DFT results

According to r²SCAN, the (112̄0) face of Al₂AsBi [R3m] (4.2 Å thick film) (remark: doubtful: it includes the strain energy of another functional's geometry) has a surface energy of 0.44 J/m².
According to PBEsol, the (001) surface of fcc Ir [Fm-3m] (5.8 Å film) has a surface energy of 3.31 J/m².
At the PBEsol level, the (11-20) surface of CoNiSi4 [R-3m] (3.8 Å film) shows a surface energy of 1.73 J/m².
At the PET-OMat-S (machine-learned potential) level, the (111) face of body-centered cubic gold (8.4 Å thick film) shows a surface energy of 0.87 J/m². When Au (Fm-3m) is measured, the mean surface energy is 1.4 J/m² (solid-vapor).